Computed values

Calculations on an O vacancy near the interface of orthorhombic HfO2(100) on amorphous SiO2 (4.4 Å into the amorphous SiO2 from interface 1, at a site bonded to 2 Si) with TASK (remark: one site in one model; not converged with the cell's size; the same calculation in HSE06 missed its lab check) yield an ε(+2/0) above the valence band of orthorhombic-phase HfO2 of 3.78 eV.